Calculated properties

Compound, Space group, System, Method, Remark, Result
alpha-quartz SiO2, P3221, "Sn on Si's site next to interstitial O, charge +1, spin 1/2, about C1 symmetry, nucleus: Si with 4 O at 1.59 to 1.62 Å, 5.17 Å from the atom with the most spin", HSE06, the isotropic part lacks core polarization, weakest principal silicon-29 hyperfine coupling 0.16 MHz; middle principal silicon-29 HFC value by magnitude 0.55 MHz; ²⁹Si principal hyperfine coupling constant of largest magnitude 0.58 MHz
initially clean bixbyite Y2O3(111) with 0.5 O atoms per nm² each replaced by 2 Cl, -, "reaction O(surface) + 2 HCl(g) → 2 Cl(surface) + H2O(g), 1.94 nm² cell", rev-vdW-DF2//r2SCAN+rVV10, not checked against measurements, ΔEr averaged over coverage from 0 to this value -3.55 eV
gas-phase dissociative electron attachment e⁻ + SiI(OMe)3 → SiI(OMe)2⁻ + OCH3, -, -, PBE0-D3(BJ)//ωB97X-D3(BJ), not checked against measurements, thermochemical threshold Eth(0 K) 2.56 eV
amorphous In-Ga oxide (In:Ga = 1:1), -, "O atom (bonded to 2 In and 2 Ga at 2.00 to 2.21 Å), defect-free, quenched sample 2", LAK on r2SCAN geometries, "such values missed their lab check; a learned potential made the glass; the sign means little, as η is near 1", ¹⁷O quadrupolar coupling constant C_Q 2.36 MHz